We ran SG4 on RhPt₂AlGa (space group #65) and found that its theoretical E_gap is 0.00 eV. When La₂C₂As₄ClF (space group #6) is calculated with vdW-DF2, the theoretical lowest direct bandgap is 0.885 eV. When Mn₃Ge (space group #221) (under +4.5% shear between [001] and [110]) is calculated with WC, the magnetization M is 1.24 μB per atom. Experiment gives unstrained Mn3Ge (D0_22, I4/mmm) a saturation moment per atom of 0.23 μB (298 K, composition Mn3.4Ge). We ran r2SCAN on Sr₄CaO₅ (space group #87) and found that its cell parameter a is 8.061 angstrom, its unit-cell edge length c is 5.111 angstrom, its volumetric mass density is 4.706 g cm⁻³ and its mean distance to the closest neighbouring atom is 2.498 angstrom. When HfZrAg₈ (space group #12) is calculated with PET-MAD-S 1.6 (machine-learned potential), the volume per atom is 18.1 Å^3/atom. When omega-phase titanium (under uniaxial strain of +1% in the [0001] direction) is calculated with r2SCAN, the average strain perpendicular to the loading direction is -0.175 %. When InGaWO₆ (space group #163) (under uniaxial strain of -1% in the [0001] direction) is calculated with r2SCAN, the theoretical E_gap is 3.04 eV. When M'-LuTaO4 (space group P2/c) is calculated with HSE06, the optical constant k at λ = 589 nm is 0.000. When C₄H₁₂CuN₂O₄ (space group #14) is calculated with DD-r2SCANH, the magnetization M is 0.04 μB per atom. We ran r2SCAN+D3(BJ) on AlGaS₂Se (space group #36) and found that its m_h* (harmonic average over directions) is 0.826 m₀ and its median energy of optical transitions is 6.516 eV. When NbMnIn (space group #194) is calculated with PBEsol, the electronic DOS in a window of about ±0.2 eV centered on the Fermi energy is 0.737 states/eV per atom, the maximum site-projected spin moment is 2.858 μ_B, the MAE (positive for easy axis) is -0.095 meV per atom, the magnetocrystalline anisotropy energy density (positive for an easy axis) is -0.915 MJ/m³, the orbital moment m_orb of the most strongly magnetic element is 0.027 μ_B and the Hill-averaged shear modulus G_H is 50.29 GPa. When montroydite (mercuric oxide) (under biaxial strain of -2.4% in the (010) plane) is calculated with GLLB-SC, the electron band mass is 1.24 m₀.